- Sn2SSe3 [Cm, No. 8], free-standing 2D crystal, 1 layer: HSE06@PBE (remark: doubtful) ionization potential (IP) 6.5 eV
- SnHfGe2 [R3m, No. 160]: DFT-r2SCAN (remark: doubtful: the gap is so narrow that the bands may be crossed or inverted) theoretical direct band gap 0.688 eV
- InSe [R3m, No. 160], free-standing 2D crystal, 1 layer: HSE06+D3(BJ) ionization potential (IP) 6.5 eV
- InGaAl4As6 [C222, No. 21]: DFT-PBEsol mass per unit volume 4.337 g/cm^3, mean nearest-neighbor separation 2.471 Å, length of lattice vector a 5.751 Å, length of lattice vector b 17.18 Å, c lattice constant 5.751 Å, mean interatomic distance between gallium and its 4 nearest neighbouring atoms 2.454 Å
- AuIn [P4/mmm], (110) surface, 8.0 Å film: revPBE theoretical band-gap energy 0.0 eV; vs measured: bulk AuIn (phase not stated): band gap = 0 eV (a metal, no gap)
- CsRb3IrCuC4 [P3m1], (11-20) surface, 10.9 Å film: DFT-PBEsol mean nearest-neighbor separation 2.082 Å, extent of the slab's atomic coordinates along the surface normal 8.853 Å, minimum nearest-neighbour distance 1.281 Å
- sulvanite-type Cu3TaS4 [P-43m], neutral Cu-on-Ta antisite, 32-atom cell: DFT-r2SCAN net μ_spin per cell 2 μB, largest on-site spin moment 0.279 μB
- InGaAs2 [Cm, No. 8], (010) surface, 10.5 Å film: DFT-PBE theoretical band-gap energy 0.7 eV; vs measured: Ga0.5In0.5As (alloy, F-43m): band gap = 0.72 eV (polycrystal, 300 K, direct, n = 5e16 to 2.5e18 cm-3, photoconductivity)
- SnGe2Se3 [Cm], (010) surface, 4.0 Å film: HSEsol electron affinity (EA) 3.7 eV
- Si3GeSn2 [Imm2, No. 44]: PET-MAD-S 1.6 (machine-learned potential) lowest zone-center optical phonon frequency (negative if imaginary) 65.00 1/cm
- In2GaAlSb4 [P3m1, No. 156], (11-20) surface, 4.5 Å film: DFT (LDA) (remark: doubtful: it includes the strain energy of another functional's geometry) γ_surf 0.5 J m-2
- ScNi6C2S2 [Pm, No. 6]: DFT-PBE D(E) averaged from about 0.4 eV below to about 0.4 eV above EF 0.549 states/eV per atom
- ZrTiH2 [Pmmm, No. 47], W substitutional on Ti (W(Ti)), 1 in 8: DFT-PBEsol length of lattice vector a 2.990 Å, length of lattice vector b 3.073 Å, c lattice constant 4.834 Å, average distance from the dopant site to its 4 nearest neighbors 1.837 Å, relative change in volume per atom -0.852 %
- CsLaZnTe3 [Cmcm, No. 63], neutral La-site vacancy (V(La)), 36-atom cell, from the pure elements: DFT-r2SCAN (remark: doubtful: it includes the strain energy of another functional's geometry) E_f 7.6 eV
- C54 TiSi2 [Fddd], (001) surface, 10.6 Å film: DFT-r2SCAN electron work function 3.6 eV; vs measured: TiSi2 (Fddd): work function = 4 eV
- InGaPSb [P222_1, No. 17], neutral H interstitial defect (H(i)), 32-atom cell, from the pure elements: DFT-PBE (remark: doubtful) E_f 0.7 eV
- Cs2PtF6 [Fm-3m]: DFT-r2SCAN effective mass of electrons 2.66 m_e
- ZrPt2Se3Te3 [Cm, No. 8], free-standing 2D crystal, 1 layer: DFT (LDA) (remark: doubtful) ionization potential (IP) 4.7 eV
- BaCuP [P6_3/mmc, No. 194], Zn substitutional on Cu (Zn(Cu)), 25% Zn: DFT-PBE D(E) averaged from about 0.4 eV below to about 0.4 eV above EF 0.339 states/eV per atom
- SnGeS2Se2, free-standing 2D crystal: DFT-HSE06 electron affinity (EA) 5.5 eV
- HgMg2ZnS2Se2 [Amm2, No. 38]: MACE-MPA-0 (machine-learned potential) alloy formation enthalpy from the Amm2 parent compounds HgZn3S2Se2 and HgMg3S2Se2 13.61 meV per atom
- V2CO [R-3m, No. 166]: DFT-PBE (remark: doubtful: it includes the strain energy of another functional's geometry) heat of formation -1.2 eV per atom
- SrCaPCl [P4/mmm, No. 123], (110) surface, 9.1 Å film: DFT-r2SCAN ionization potential (IP) 3.5 eV
- α-cristobalite SiO2 [P4_32_12, No. 96], (001) surface, 7.0 Å film: HSE06@PBE ionization potential (IP) 9.5 eV; vs measured: SiO2 (amorphous): ionisation energy = 9.4 eV